With r2SCAN+rVV10, we obtain for monoclinic ZrCoCsSe3 (space group P2_1/m, #11) a band centre from the valence band top (filled shells, Se 4p) of -3.24 eV.
Calculations on triclinic C7H8O9PbS (space group P-1, #2) with HSE06 hybrid DFT yield a theoretical least direct gap of 4.34 eV, a theoretical band gap with spin-orbit coupling of 4.26 eV and a theoretical least direct gap with spin-orbit coupling of 4.28 eV.
With r2SCAN meta-GGA, we obtain for orthorhombic GaPt3Y4 (space group Pmm2, #25) a plasma frequency of 3.43 eV, a rms Fermi velocity of 3.92 ×10⁵ m/s, a resistivity times mean free path of 18.3 ×10⁻¹⁶ Ω m², a lowest plasma frequency of 1.93 eV, a highest plasma frequency of 4.27 eV and a resistivity times mean free path along best axis of 11.4 ×10⁻¹⁶ Ω m².
Calculations on monoclinic Cu4Mg3Ca2 (space group C2/m, #12) with r2SCAN meta-GGA yield an interband ε2 (0.5 eV) of 95, an interband ε2 (0.75 eV) of 59, an interband ε2 (1 eV) of 40, an interband ε2 (1.25 eV) of 28, an interband ε2 (1.5 eV) of 19 and an interband ε2 (2 eV) of 9.4.
With r2SCAN+rVV10, we obtain for BiSb2Se4 (space group Cmcm) a reflectance (450 nm) of 58 %, a reflectance (550 nm) of 57 %, a reflectance (633 nm) of 55 % and a reflectance (650 nm) of 54 %.
Calculations on hilgardite-type Eu2B5O9Br with r2SCAN meta-GGA yield a mean electron effective mass of 0.64 electron masses.
Calculations on triclinic CoLaN3 (space group P-1, #2) with r2SCAN meta-GGA yield an elastic constant (C44) of 39.2 GPa, an elastic constant (C55) of 60.5 GPa, an elastic constant (C66) of 37.4 GPa, an elastic constant (C14) of 3.7 GPa, an elastic constant (C15) of -60.0 GPa and an elastic constant (C16) of -1.2 GPa.
Calculations on monoclinic CrNa2F4 (space group P2_1/c, #14) with r2SCAN+U yield an elastic constant (C44) of 29.3 GPa, an elastic constant (C55) of 19.3 GPa, an elastic constant (C66) of 27.2 GPa, an elastic constant (C15) of 9.2 GPa, an elastic constant (C25) of 0.8 GPa and an elastic constant (C35) of 10.3 GPa.
Calculations on monoclinic CrPtCoO6 (space group C2/c, #15) with r2SCAN+U yield a mean Bader charge (Co) of 1.72 e, a mean Bader charge (Pt) of 1.79 e, a mean Bader charge (Cr) of 2.05 e and a mean Bader charge (O) of -0.93 e.
With r2SCAN+rVV10, we obtain for Rb2NiCrSe4 (space group Fddd) a field gradient Vzz (Se) of -18.4 ×10²¹ V/m² and a field gradient's asymmetry (Se) of 0.49.
With r2SCAN+rVV10, we obtain for monoclinic C9H12N2O (space group P2_1, #4) a mean electron effective mass of 3.30 electron masses.
With HSE06 hybrid DFT, we obtain for monoclinic SrPuO8Te2 (space group C2/m, #12) a theoretical least direct gap of 2.99 eV.